Calculated properties

[rev-vdW-DF2] Al(CH3)3_ads + NiCl2_ads → Al(CH3)3Cl_ads + NiCl_ads over Ni(111) (remark: this method missed its lab check; only an estimate, as no saddle converged): activation barrier with respect to the separately adsorbed reactants = 0.50 eV